Computed values

| Compound | Symmetry | Method | G-modulus [GPa] | Young's modulus of elasticity [GPa] |
|---|---|---|---|---|
| Nb2W5Mo5 | C2/m | r²SCAN | 128 | 332 |
| beta-Zr2N2S | - | r2SCAN+rVV10 | 80 | 207 |
| SrGaAs | P3m1 | r²SCAN | 27 | 67 |
| Li4TaO5 | I4/m | GGA-PBEsol | 60 | 149 |
| CuNiPdO4 | Imma | r²SCAN | 47 | 129 |
| Ba2DyCu2CoO7 | Pmmm | r²SCAN | 62 | 158 |
| NiRh3 | I4/mmm | GGA-PBEsol | 139 | 356 |
| Os3Pt | I4/mmm | r²SCAN | 239 | 595 |
| Zr2TcAu | Fm-3m | r²SCAN | 33 | 93 |
| BiSc3Te2 | Cmcm | r2SCAN+rVV10 | 40 | 100 |
| Y4Mg3In | R-3m | r²SCAN | 31 | 76 |
| Zn2GaAsN4 | Pmn21 | r²SCAN | 96 | 245 |